Calculated properties

[r2SCAN] Se diffusion in bulk Rh (remark: this method missed its lab check): energy of the substitutional Se above the most stable state of Se there = 0.00 eV, energy of the pair of substitutional Se and a vacancy on Rh sites above the most stable state of Se there = 1.18 eV